gallium zirconium chloride Ga2ZrCl6 (space group P2_1/c, no. 14)
functional: r²SCAN+rVV10
distance between the nearest zirconium and chlorine atoms: 2.46 Å
distance between the nearest gallium and chlorine atoms: 2.91 Å

OsNaOCl4 (space group C2/m, no. 12)
functional: r²SCAN+rVV10
distance between the nearest osmium and oxygen atoms: 1.85 Å
distance between the nearest osmium and chlorine atoms: 2.34 Å
distance between the nearest sodium and chlorine atoms: 2.95 Å

Ba-Hg-Cd-Pb compound Ba2HgCdPb2 (space group P3m1, no. 156)
functional: r2SCAN
distance between the nearest cadmium and lead atoms: 3.04 Å
distance between the nearest mercury and lead atoms: 3.04 Å
distance between the nearest barium and lead atoms: 3.52 Å
distance between the nearest barium and mercury atoms: 3.53 Å

CdAc6Ge2S14 (space group P3, no. 143)
functional: r²SCAN+rVV10
distance between the nearest germanium and sulfur atoms: 2.18 Å
distance between the nearest cadmium and sulfur atoms: 2.74 Å
distance between the nearest actinium and sulfur atoms: 2.98 Å

SrAs2P (space group C2/m)
functional: r2SCAN
P–P nearest-neighbor distance: 2.26 Å
distance between the nearest arsenic and phosphorus atoms: 2.33 Å
distance between the nearest strontium and arsenic atoms: 3.11 Å

Tl6I5Br (space group C2/m)
functional: r²SCAN+rVV10
distance between the nearest thallium and bromine atoms: 3.31 Å
distance between the nearest thallium and iodine atoms: 3.45 Å

barium rhodium oxide Ba8Rh3O (space group R-3m, no. 166)
functional: r²SCAN+rVV10
distance between the nearest barium and oxygen atoms: 2.81 Å
distance between the nearest barium and rhodium atoms: 2.99 Å

cesium gold selenide Cs4AuSe (space group I4_1/amd, no. 141)
functional: r2SCAN
distance between the nearest cesium and selenium atoms: 3.65 Å
distance between the nearest cesium and gold atoms: 3.76 Å

Hf-V-Cr compound Hf2V3Cr (space group R-3m, no. 166)
functional: r2SCAN
distance between the nearest vanadium and chromium atoms: 2.59 Å
distance between the nearest hafnium and vanadium atoms: 3.03 Å

lithium manganese nitride Li7MnN4 (space group P4_2/nmc, no. 137)
functional: r2SCAN
distance between the nearest manganese and nitrogen atoms: 1.80 Å
distance between the nearest lithium and nitrogen atoms: 2.03 Å

silver manganese oxide Ag3MnO4 (space group C2/c, no. 15)
functional: r²SCAN+U
distance between the nearest manganese and oxygen atoms: 1.71 Å
distance between the nearest silver and oxygen atoms: 2.15 Å

potassium nickel palladium bromide KNiPdBr6 (space group C2, no. 5)
functional: r²SCAN+U+rVV10
distance between the nearest palladium and bromine atoms: 2.48 Å
distance between the nearest nickel and bromine atoms: 2.50 Å
distance between the nearest potassium and bromine atoms: 3.20 Å

titanium niobium carbide Ti2NbC (space group C2/m, no. 12)
functional: r2SCAN
distance between the nearest titanium and carbon atoms: 2.08 Å
distance between the nearest titanium and niobium atoms: 2.89 Å

scandium zirconium arsenide ScZr2As (space group Cmcm, no. 63)
functional: r2SCAN
distance between the nearest zirconium and arsenic atoms: 2.75 Å
distance between the nearest scandium and arsenic atoms: 2.83 Å

Pu3K4SbS8 (space group R-3m, no. 166)
functional: r²SCAN+rVV10
distance between the nearest antimony and sulfur atoms: 2.79 Å
distance between the nearest plutonium and sulfur atoms: 2.81 Å
distance between the nearest potassium and sulfur atoms: 3.18 Å

Zr-Rh compound Zr3Rh (space group Cmcm, no. 63)
functional: r2SCAN
distance between the nearest zirconium and rhodium atoms: 2.68 Å

C6H18O8P2Zn (space group C2/c)
functional: r²SCAN+rVV10
distance between the nearest hydrogen and oxygen atoms: 0.98 Å
distance between the nearest hydrogen and carbon atoms: 1.09 Å
distance between the nearest phosphorus and oxygen atoms: 1.51 Å
distance between the nearest zinc and oxygen atoms: 1.93 Å

Ca-Al compound CaAl2 (space group Imma, no. 74)
functional: r2SCAN
Al–Al nearest-neighbor distance: 2.70 Å
distance between the nearest calcium and aluminum atoms: 3.16 Å

Hf-Zn compound Hf2Zn (space group I4/mmm, no. 139)
functional: r2SCAN
distance between the nearest hafnium and zinc atoms: 2.89 Å

rubidium lithium plutonium fluoride Rb3Li2PuF9 (space group P-3m1, no. 164)
functional: r²SCAN+U
distance between the nearest lithium and fluorine atoms: 1.91 Å
distance between the nearest plutonium and fluorine atoms: 2.15 Å
distance between the nearest rubidium and fluorine atoms: 2.76 Å

barium neptunium fluoride BaNp2F8 (space group C2/m, no. 12)
functional: r2SCAN
distance between the nearest neptunium and fluorine atoms: 2.37 Å
distance between the nearest barium and fluorine atoms: 2.69 Å

cesium cobalt scandium fluoride CsCoScF6 (space group C2/m, no. 12)
functional: r²SCAN+U
distance between the nearest cobalt and fluorine atoms: 1.99 Å
distance between the nearest scandium and fluorine atoms: 2.00 Å
distance between the nearest cesium and fluorine atoms: 3.06 Å

Rb-Pb compound Rb4Pb9 (space group P2_1/m, no. 11)
functional: r2SCAN
Pb–Pb nearest-neighbor distance: 3.09 Å
distance between the nearest rubidium and lead atoms: 3.75 Å

lanthanum copper gold germanide La2CuAu3Ge4 (space group P-4m2, no. 115)
functional: r2SCAN
distance between the nearest gold and germanium atoms: 2.53 Å
distance between the nearest copper and germanium atoms: 2.57 Å
distance between the nearest lanthanum and germanium atoms: 3.35 Å